Simulation summary

## gaseous MoCl3(NEt2), name: trichloro(diethylamido)molybdenum
G0W0@ωB97X-D3(BJ)//ωB97X-D3(BJ) results
remark: not checked against measurements
binding energy of occupied level 7 (counted from the highest, with levels of like energy grouped): 11.7 eV
binding energy of occupied level 8 (counted from the highest, with levels of like energy grouped): 12.2 eV
binding energy of occupied level 9 (counted from the highest, with levels of like energy grouped): 12.4 eV
binding energy of occupied level 10 (counted from the highest, with levels of like energy grouped): 12.7 eV
binding energy of occupied level 11 (counted from the highest, with levels of like energy grouped): 12.7 eV
binding energy of occupied level 12 (counted from the highest, with levels of like energy grouped): 13.1 eV

## gaseous RuCpCl(CO)2, name: dicarbonylchloro(cyclopentadienyl)ruthenium
G0W0@ωB97X-D3(BJ)//ωB97X-D3(BJ) results
remark: not checked against measurements
binding energy of occupied level 7 (counted from the highest, with levels of like energy grouped): 10.9 eV
binding energy of occupied level 8 (counted from the highest, with levels of like energy grouped): 11.5 eV
binding energy of occupied level 9 (counted from the highest, with levels of like energy grouped): 14.0 eV
binding energy of occupied level 10 (counted from the highest, with levels of like energy grouped): 14.2 eV
binding energy of occupied level 11 (counted from the highest, with levels of like energy grouped): 14.8 eV
binding energy of occupied level 12 (counted from the highest, with levels of like energy grouped): 15.9 eV

## gaseous Re(OH)4, name: tetrahydroxorhenium
G0W0@ωB97X-D3(BJ)//ωB97X-D3(BJ) results
remark: not checked against measurements
binding energy of occupied level 7 (counted from the highest, with levels of like energy grouped): 12.8 eV
binding energy of occupied level 8 (counted from the highest, with levels of like energy grouped): 13.1 eV
binding energy of occupied level 9 (counted from the highest, with levels of like energy grouped): 13.3 eV
binding energy of occupied level 10 (counted from the highest, with levels of like energy grouped): 14.9 eV
binding energy of occupied level 11 (counted from the highest, with levels of like energy grouped): 15.2 eV
binding energy of occupied level 12 (counted from the highest, with levels of like energy grouped): 16.5 eV

## gaseous W(CO)5(NH3), name: amminepentacarbonyltungsten
G0W0@ωB97X-D3(BJ)//ωB97X-D3(BJ) results
remark: not checked against measurements
binding energy of occupied level 7 (counted from the highest, with levels of like energy grouped): 15.1 eV
binding energy of occupied level 8 (counted from the highest, with levels of like energy grouped): 15.3 eV
binding energy of occupied level 9 (counted from the highest, with levels of like energy grouped): 15.6 eV
binding energy of occupied level 10 (counted from the highest, with levels of like energy grouped): 16.1 eV
binding energy of occupied level 11 (counted from the highest, with levels of like energy grouped): 17.7 eV
binding energy of occupied level 12 (counted from the highest, with levels of like energy grouped): 18.4 eV

## gaseous Ru(O2CH), name: (formato)ruthenium
G0W0@ωB97X-D3(BJ)//ωB97X-D3(BJ) results
remark: not checked against measurements
binding energy of occupied level 7 (counted from the highest, with levels of like energy grouped): 11.1 eV
binding energy of occupied level 8 (counted from the highest, with levels of like energy grouped): 11.6 eV
binding energy of occupied level 9 (counted from the highest, with levels of like energy grouped): 14.6 eV
binding energy of occupied level 10 (counted from the highest, with levels of like energy grouped): 15.4 eV
binding energy of occupied level 11 (counted from the highest, with levels of like energy grouped): 16.2 eV
binding energy of occupied level 12 (counted from the highest, with levels of like energy grouped): 19.4 eV

## gaseous FeBr2(CO), name: dibromo(carbonyl)iron
G0W0@ωB97X-D3(BJ)//ωB97X-D3(BJ) results
remark: not checked against measurements
binding energy of occupied level 7 (counted from the highest, with levels of like energy grouped): 11.4 eV
binding energy of occupied level 8 (counted from the highest, with levels of like energy grouped): 11.5 eV
binding energy of occupied level 9 (counted from the highest, with levels of like energy grouped): 12.4 eV
binding energy of occupied level 10 (counted from the highest, with levels of like energy grouped): 12.6 eV
binding energy of occupied level 11 (counted from the highest, with levels of like energy grouped): 13.3 eV
binding energy of occupied level 12 (counted from the highest, with levels of like energy grouped): 14.2 eV

## gaseous RuI3, name: ruthenium triiodide
G0W0@ωB97X-D3(BJ)//ωB97X-D3(BJ) results
remark: not checked against measurements
binding energy of occupied level 7 (counted from the highest, with levels of like energy grouped): 9.9 eV
binding energy of occupied level 8 (counted from the highest, with levels of like energy grouped): 10.0 eV
binding energy of occupied level 9 (counted from the highest, with levels of like energy grouped): 10.1 eV
binding energy of occupied level 10 (counted from the highest, with levels of like energy grouped): 10.4 eV
binding energy of occupied level 11 (counted from the highest, with levels of like energy grouped): 10.5 eV
binding energy of occupied level 12 (counted from the highest, with levels of like energy grouped): 10.5 eV

## gaseous InMe(OMe), name: methoxo(methyl)indium
G0W0@ωB97X-D3(BJ)//ωB97X-D3(BJ) results
remark: not checked against measurements
binding energy of occupied level 7 (counted from the highest, with levels of like energy grouped): 14.1 eV
binding energy of occupied level 8 (counted from the highest, with levels of like energy grouped): 14.2 eV
binding energy of occupied level 9 (counted from the highest, with levels of like energy grouped): 14.3 eV
binding energy of occupied level 10 (counted from the highest, with levels of like energy grouped): 14.7 eV
binding energy of occupied level 11 (counted from the highest, with levels of like energy grouped): 15.0 eV
binding energy of occupied level 12 (counted from the highest, with levels of like energy grouped): 15.2 eV

## gaseous AsEt2, name: diethylarsenic
G0W0@ωB97X-D3(BJ)//ωB97X-D3(BJ) results
remark: not checked against measurements
binding energy of occupied level 7 (counted from the highest, with levels of like energy grouped): 12.9 eV
binding energy of occupied level 8 (counted from the highest, with levels of like energy grouped): 13.5 eV
binding energy of occupied level 9 (counted from the highest, with levels of like energy grouped): 14.1 eV
binding energy of occupied level 10 (counted from the highest, with levels of like energy grouped): 14.9 eV
binding energy of occupied level 11 (counted from the highest, with levels of like energy grouped): 15.3 eV
binding energy of occupied level 12 (counted from the highest, with levels of like energy grouped): 15.6 eV

## gaseous ReO3(OMe), name: methoxotrioxorhenium
G0W0@ωB97X-D3(BJ)//ωB97X-D3(BJ) results
remark: not checked against measurements
binding energy of occupied level 7 (counted from the highest, with levels of like energy grouped): 15.8 eV
binding energy of occupied level 8 (counted from the highest, with levels of like energy grouped): 17.1 eV
binding energy of occupied level 9 (counted from the highest, with levels of like energy grouped): 17.8 eV
binding energy of occupied level 10 (counted from the highest, with levels of like energy grouped): 23.7 eV
binding energy of occupied level 11 (counted from the highest, with levels of like energy grouped): 29.4 eV
binding energy of occupied level 12 (counted from the highest, with levels of like energy grouped): 32.2 eV

## gaseous Ru(allyl)2(CO)2, name: bis(allyl)dicarbonylruthenium
G0W0@ωB97X-D3(BJ)//ωB97X-D3(BJ) results
remark: not checked against measurements
binding energy of occupied level 7 (counted from the highest, with levels of like energy grouped): 11.5 eV
binding energy of occupied level 8 (counted from the highest, with levels of like energy grouped): 13.4 eV
binding energy of occupied level 9 (counted from the highest, with levels of like energy grouped): 14.7 eV
binding energy of occupied level 10 (counted from the highest, with levels of like energy grouped): 15.3 eV
binding energy of occupied level 11 (counted from the highest, with levels of like energy grouped): 15.7 eV
binding energy of occupied level 12 (counted from the highest, with levels of like energy grouped): 16.1 eV

## gaseous Ge(OMe), name: methoxogermanium
G0W0@ωB97X-D3(BJ)//ωB97X-D3(BJ) results
remark: not checked against measurements
binding energy of occupied level 7 (counted from the highest, with levels of like energy grouped): 15.6 eV
binding energy of occupied level 8 (counted from the highest, with levels of like energy grouped): 17.2 eV
binding energy of occupied level 9 (counted from the highest, with levels of like energy grouped): 22.4 eV
binding energy of occupied level 10 (counted from the highest, with levels of like energy grouped): 30.7 eV